RPBE//r2SCAN+rVV10 gives the reaction Ge* + HCOOH(g) → Ge(HCOO)* + H* (on O) at a top Ge atom (originally bonded to 5 O) on bare r-GeO2(110) (r = rutile) (cell area 1.43 nm²) (remark: not checked against measurements; sensitive to the slab's thickness) a reaction energy of the ligand's uptake of -1.04 eV.
r2SCAN+rVV10 gives the reaction Y* + F* + HCOOH(g) → Y(HCOO)* + HF(g) at a top Y atom (originally bonded to 8 F) on YF3(010) (cell area 1.66 nm²) (remark: not checked against measurements) a reaction energy of the ligand's uptake of -0.11 eV.
ωB97M-V//r2SCAN+rVV10 predicts that the reaction HfBr2* + F* + HBr(g) → HfBr3* + HF(g) at a top Hf atom (originally bonded to already come out onto the surface, 6.3 Å from its site, and has 6 F) on surface-fluorinated monoclinic HfO2(-111) (F coverage: 18.3 atoms/nm²) (1.31 nm² cell of a rebuilt version of the surface) (remark: not checked against measurements; the surface has many rebuilt forms, and lower ones may exist; the surface is metastable, as it has a lower form) has a reaction energy of the ligand's uptake of 0.27 eV.
RPBE//r2SCAN+rVV10 gives the reaction Hf* + NH3(g) → Hf(NH3)* at a top Hf atom (originally bonded to 5 F and 1 O) on a-HfO2 surface, F surface density 6.7 nm⁻² (cell area 1.19 nm²) (remark: not checked against measurements; a state may be metastable; one patch of a glass that a learned potential made; the surface is metastable, as it has a lower form) a reaction energy of the ligand's uptake of -0.37 eV.